First-principles data

InSn (P6₃/mmc) (+1% equibiaxial strain in (11-20)) was studied in PBEsol, where its frequency of the lowest Γ-point optical mode (negative values denote imaginary frequencies) equals 74.16 cm-1. MgZnSe₂ (R3m) was studied in MACE-MPA-0+D3(BJ) (machine-learned potential), where its frequency of the lowest Γ-point optical mode (negative values denote imaginary frequencies) equals 39.79 cm-1. RuNiCo₂ (P4/mmm) was studied in PBEsol, where its frequency of the lowest Γ-point optical mode (negative values denote imaginary frequencies) equals 171.1 cm-1. Ge₂Si (I-4m2) (-1% equibiaxial strain in (001)) was studied in PBEsol, where its frequency of the lowest Γ-point optical mode (negative values denote imaginary frequencies) equals 77.52 cm-1. theta-CuGa2 (P4/mmm) was studied in vdW-DF-cx, where its frequency of the lowest Γ-point optical mode (negative values denote imaginary frequencies) equals 67.76 cm-1. SrTiO3 (R3m) was studied in rigid-ion Morse (force field) (remark: doubtful), where its frequency of the lowest Γ-point optical mode (negative values denote imaginary frequencies) equals 169.7 cm-1. Within PBEsol, K₂TaNbO₆ (P4/mmm) (+0.5% equibiaxial strain in (110)) is found to have a frequency of the lowest Γ-point optical mode (negative values denote imaginary frequencies) of -171.7 cm-1. InGa₂P₂Sb (I-4m2) (in the InGa₂As₂Sb lattice) was studied in PET-OMat-S (machine-learned potential), where its frequency of the lowest Γ-point optical mode (negative values denote imaginary frequencies) equals 64.54 cm-1. Al₃InP₄ (P-43m) (+0.5% equibiaxial strain in (001)) was studied in PBE+D3, where its frequency of the lowest Γ-point optical mode (negative values denote imaginary frequencies) equals 97.50 cm-1. Within PBEsol, rutile-type IrO₂ (-2% uniaxial strain parallel to [110]) is found to have a frequency of the lowest Γ-point optical mode (negative values denote imaginary frequencies) of 169.4 cm-1. Within PBEsol, TaIrCoAl (P4mm) is found to have a frequency of the lowest Γ-point optical mode (negative values denote imaginary frequencies) of 122.6 cm-1. Within PBEsol, Ba2BiSbO6 (R-3) (-1.6% biaxial strain in the (10-10) plane) is found to have a frequency of the lowest Γ-point optical mode (negative values denote imaginary frequencies) of 65.98 cm-1. Within PET-OMat-S (machine-learned potential), ThRu2Ge2 (I4/mmm) is found to have a frequency of the lowest Γ-point optical mode (negative values denote imaginary frequencies) of 81.55 cm-1. CaCuGeSe₃ (P-6) was studied in r2SCAN, where its frequency of the lowest Γ-point optical mode (negative values denote imaginary frequencies) equals -116.9 cm-1. K2Sn2Si2O7 (P-3m1) was studied in SevenNet-0 (machine-learned potential), where its frequency of the lowest Γ-point optical mode (negative values denote imaginary frequencies) equals 59.41 cm-1. Within GFN1-xTB (tight binding), CSi₃ (P-4m2) (external pressure of 9 GPa) is found to have a frequency of the lowest Γ-point optical mode (negative values denote imaginary frequencies) of 162.8 cm-1. NiAs-type SnCu (P6₃/mmc) (-1.5% uniaxial strain parallel to [0001]) was studied in PBEsol, where its frequency of the lowest Γ-point optical mode (negative values denote imaginary frequencies) equals 116.5 cm-1. KLiSe₂ (P6₃/mmc) was studied in PBEsol, where its frequency of the lowest Γ-point optical mode (negative values denote imaginary frequencies) equals -31.25 cm-1. scrutinyite (PbO₂) (under biaxial strain of +2% in the (100) plane, other dimensions fixed) was studied in LDA (remark: doubtful: it relaxed to a cell whose proportions differ from the given one's by over 8%), where its frequency of the lowest Γ-point optical mode (negative values denote imaginary frequencies) equals 57.69 cm-1. Ni3Si (Pm-3m) (on the lattice of Ni3Ge) was studied in r2SCAN, where its frequency of the lowest Γ-point optical mode (negative values denote imaginary frequencies) equals 186.1 cm-1. Ge₃CO₈ (Cmmm) was studied in SevenNet-l3i5 (machine-learned potential) (remark: doubtful: it relaxed to a cell whose proportions differ from the given one's by over 8%), where its frequency of the lowest Γ-point optical mode (negative values denote imaginary frequencies) equals -401.2 cm-1. GaVC₂ (R3m) was studied in PET-OMat-S (machine-learned potential), where its frequency of the lowest Γ-point optical mode (negative values denote imaginary frequencies) equals 138.0 cm-1. Na₄H₃F (P4/mmm) (strained +1.5% in shear between [110] and [001]) was studied in BLYP+D3(BJ), where its frequency of the lowest Γ-point optical mode (negative values denote imaginary frequencies) equals 113.8 cm-1. cubic PbTiO3 (Pm-3m) (on the lattice of BaTiO3) was studied in PBEsol, where its frequency of the lowest Γ-point optical mode (negative values denote imaginary frequencies) equals -207.9 cm-1. LaCa (P4/mmm) was studied in SevenNet-0 (machine-learned potential), where its frequency of the lowest Γ-point optical mode (negative values denote imaginary frequencies) equals 67.39 cm-1. Within EAM (force field), CoAl₅ (R-3c) is found to have a frequency of the lowest Γ-point optical mode (negative values denote imaginary frequencies) of -85.59 cm-1. InBN₂ (R-3m) was studied in PET-MAD-S 1.6 (machine-learned potential), where its frequency of the lowest Γ-point optical mode (negative values denote imaginary frequencies) equals -549.2 cm-1. Ge₂TiSiN₄ (I-4) was studied in PET-OMAD-S (machine-learned potential), where its frequency of the lowest Γ-point optical mode (negative values denote imaginary frequencies) equals -247.0 cm-1. tetragonal WSi2 (I4/mmm) (-1% uniaxial strain along [001]) was studied in PBEsol, where its frequency of the lowest Γ-point optical mode (negative values denote imaginary frequencies) equals 263.1 cm-1. Sn₂Ge₃Si₃ (P3m1) (external pressure of 8 GPa) was studied in LDA, where its frequency of the lowest Γ-point optical mode (negative values denote imaginary frequencies) equals 33.05 cm-1. Within PBEsol, corundum-type In₂O₃ (R-3c) (strained +3% in shear between [1-100] and [0001]) is found to have a frequency of the lowest Γ-point optical mode (negative values denote imaginary frequencies) of 120.8 cm-1. Within PBE+D3(BJ), MgB₂Cl₈ (P-3m1) is found to have a frequency of the lowest Γ-point optical mode (negative values denote imaginary frequencies) of -74.21 cm-1, a mean electronic dielectric constant ε_∞ of 2.867 and an orientationally averaged refractive index in the long-wavelength limit of 1.693.